Formula	System	Functional	Remark	Transition-state energy (relative to the separated reactants) [eV]	Activation barrier (from the adsorbed state) [eV]	Reaction energy (from the separated reactants to the adsorbed products) [eV]
OH-terminated amorphous SiO2 (4.1 OH nm⁻²)	reaction O-[C4H12NSi]* + MoO2Cl2 → O-MoOCl2(O[C4H12NSi])* at a full inhibitor layer of bis(dimethylamino)dimethylsilane (bound by SiMe2(NMe2)2 + H* → SiC4H12N* + C2H7N; 2.1 per nm²), A = 1.45 nm² per cell	r²SCAN+rVV10	not checked against measurements; one patch of a glass that a learned potential made; the slab has a lower form	1.08	1.98	-0.35